DFT results

crystal, symmetry, system, method, remark, result
Mg3WN4, Pmn21, "cobalt dopant on a magnesium site (CoMg), 4b position, fractional coordinates 0.25, 0.33, 0.5", r2SCAN with HSE06 band edges, -, unpaired electron count at charge +2 5; unpaired electron count at charge +1 4; unpaired electron count at charge 0 3; unpaired electron count at charge -1 2; unpaired electron count at charge -2 1
Nb2PS10, P21212, -, r2SCAN+rVV10, -, layer thickness z_max − z_min from atomic coordinates 8.00 Å; layer-to-layer distance in the crystal 7.19 Å; shortest distance between atoms in adjacent layers 3.25 Å
rock-salt CdS, Fm-3m, "Ni on Cd's site, in the growth that favours it most", r2SCAN with HSE06 band edges, -, formation energy in the +2 charge state with the Fermi level at the valence band maximum -0.26 eV; formation energy in the +1 charge state with the Fermi level at the valence band maximum 0.00 eV; formation energy in the 0 charge state with the Fermi level at the valence band maximum 0.65 eV; formation energy in the -1 charge state with the Fermi level at the valence band maximum 2.58 eV
fibrous red phosphorus (P), -, "substitutional sulfur (SP), crystallographic site 2i, (x, y, z) = (0.29, 0.37, 0.33)", r2SCAN+rVV10 with HSE06 band edges, -, unpaired electron count at charge +1 0.00; unpaired electron count at charge 0 1; unpaired electron count at charge -1 0.00
CrWF6(10-14) surface, R-3, "terminated by F over F and CrWF2, from the bulk band edges", HSE, -, electron affinity (EA) 3.7 eV
HfZrO4, Pc, "yttrium dopant on a hafnium site paired with a missing oxygen atom (YHf–VO), alloy with ordered site occupancy", HSE, -, donor level (+1/0) above Ev 3.88 eV; donor level (+1/0) below Ec 1.71 eV; acceptor level (0/-1) above Ev 4.31 eV; acceptor level (0/-1) below Ec 1.27 eV; transition level (-1/-3) above Ev 5.29 eV; transition level (-1/-3) below Ec 0.29 eV
AgCuAl2Te4, I-42m, "silicon dopant on an aluminum site (SiAl), growth conditions most conducive to defect formation", r2SCAN+rVV10 with HSE06 band edges, -, formation energy in the +1 charge state with the Fermi level at the valence band maximum 0.20 eV; formation energy in the 0 charge state with the Fermi level at the valence band maximum 1.09 eV; formation energy in the -1 charge state with the Fermi level at the valence band maximum 2.24 eV
Hf2Zr2C3(20-1) surface, C2/m, terminated by Zr over C, r²SCAN, -, "surface relaxation Δz of the outer Zr atoms (relative to the slab center, outward positive) -0.15 Å"
hexagonal Ge2Sb2Te5, -, -, r2SCAN+rVV10, -, volume per atom 30 Å^3/atom
FeAl2(001) surface, Fddd, "terminated by FeAl2 over FeAl2, from the bulk band edges", r²SCAN, -, VBM depth below vacuum 4.5 eV
wurtzite ZnTe, P63mc, zinc self-interstitial (Zn_i), r2SCAN+rVV10 with HSE06 band edges, -, double donor level (+2/+1) above Ev 0.59 eV; double donor level (+2/+1) below Ec 1.75 eV; donor level (+1/0) above Ev 1.01 eV; donor level (+1/0) below Ec 1.34 eV
α-quartz SiO2, -, carbon dopant on a silicon site paired with an interstitial sodium atom (C_Si–Na_i), HSE, C_Si–Na_i can rearrange into a lower defect, double donor level (+2/+1) above Ev 0.09 eV; double donor level (+2/+1) below Ec 7.69 eV; donor level (+1/0) above Ev 5.77 eV; donor level (+1/0) below Ec 2.02 eV
LaTa3O9, Pnma, self-trapped hole, r²SCAN, -, polaron self-trapping energy 0.54 eV; height of the level above the top of the valence band 1.60 eV; strain energy of the distorted lattice 1.06 eV
K2Sn(NH2)6, R-3, "H vacancy, site 18f at 0.04 0.76 0.3", r2SCAN with HSE06 band edges, -, unpaired electron count at charge +1 0.00; unpaired electron count at charge 0 1; unpaired electron count at charge -1 0.00
CsAgBr2(021) surface, Cmcm, "terminated by Br over Ag, from the bulk band edges", HSE, -, electron affinity (EA) 4.0 eV
Sc2In4O9, P-3c1, "missing indium atom (VIn), 4d site at (1/3, 2/3, 0.02), at the chemical potential limit minimizing the defect formation energy", r2SCAN with HSE06 band edges, further charges may be stable, formation energy in the +3 charge state with the Fermi level at the valence band maximum 2.87 eV; formation energy in the +2 charge state with the Fermi level at the valence band maximum 3.38 eV; formation energy in the +1 charge state with the Fermi level at the valence band maximum 4.50 eV; formation energy in the 0 charge state with the Fermi level at the valence band maximum 5.98 eV; formation energy in the -1 charge state with the Fermi level at the valence band maximum 7.42 eV; formation energy in the -2 charge state with the Fermi level at the valence band maximum 8.69 eV